Ba2Zn2GeSn (P-6m2), Ga replacing Sn, 1 of 4 replaced | BEEF-vdW (remark: doubtful: the average over energy may be far from the value at the Fermi level itself, and can even change the other way) | DOS near EF (about ±0.4 eV): 0.442 states/eV per atom
CaCuO2 (P4/mmm), Sc substituting for Ca, 1 in 8 | DFT (LDA) | DOS near EF (about ±0.4 eV): 0.164 states/eV per atom
Ca3RhZn3 (P-1), Cu replacing Zn (3-fold site), 1 of 12 replaced | rev-vdW-DF2 | DOS near EF (about ±0.4 eV): 0.604 states/eV per atom
Ti2WCu (P4/mmm), neutral vacancy on the Ti sublattice, 32-atom host supercell | hybrid DFT (HSE06) | DOS near EF (about ±0.4 eV): 0.765 states/eV per atom
Y4PtGa12 (Im-3m) | DFT-PBEsol | DOS near EF (about ±0.4 eV): 0.243 states/eV per atom
Ti2FeIr (Fm-3m) | DFT (r2SCAN) | DOS near EF (about ±0.4 eV): 0.513 states/eV per atom | spin polarization near EF: 38.13 % | maximum atom-resolved spin moment: 1.948 Bohr magnetons
WSi4C5 (R3m), P replacing C (site 1 of 5), 6.67% P doping | r2SCAN+rVV10 | DOS near EF (about ±0.4 eV): 0.211 states/eV per atom
Zr2Ti3NbN6 (Pm) | r2SCAN+rVV10 | DOS near EF (about ±0.4 eV): 0.386 states/eV per atom
Y3Al4Ge2 (P31m), As replacing Ge, 1 of 6 replaced | r2SCAN+SOC | DOS near EF (about ±0.4 eV): 0.396 states/eV per atom
La2Pt3AuSi4 (P-4m2), neutral Pt-on-Si antisite (site 1 of 3), 30-atom host supercell | r2SCAN+rVV10 | DOS near EF (about ±0.4 eV): 0.465 states/eV per atom
Sc3ZnAl2 (P4/mmm), Ga substituting for Zn, 1 in 4 | hybrid DFT (HSE06) | DOS near EF (about ±0.4 eV): 0.383 states/eV per atom
Zr2WTi2C5 (R3m), B replacing C (next to 3 Ti and 3 W), 1 of 20 replaced | DFT (r2SCAN) | DOS near EF (about ±0.4 eV): 0.221 states/eV per atom